Simulation summary

crystal; system; method; mean length of the Sn atom's bonds to the host (in the top atomic layer) [Å]; mean length of the Sn atom's bonds to the host (in the second atomic layer) [Å]; mean length of the Sn atom's bonds to the host (in the third atomic layer) [Å]; mean length of the Sn atom's bonds to the host (in the fourth atomic layer) [Å]; mean length of the Sn atom's bonds to the host (in the sixth atomic layer) [Å]
GaAs(110) clean surface; neutral Sn atom on Ga's site, periodic surface cell, 1.35 nm²; r2SCAN+rVV10; 2.64; 2.62; 2.60; 2.59; 2.61